Computed values

Compound  Space group  Method  Remark  Energy of mixing ΔE_mix (reference states: PbTe and PbSe, both in space group Cmcm) [meV atom⁻¹]
Pb8Te7Se  Fmm2  B1WC  doubtful: it includes the strain energy of another functional's geometry  7.687
Pb2TeSe  Pmma  WC  doubtful: it includes the strain energy of another functional's geometry  35.03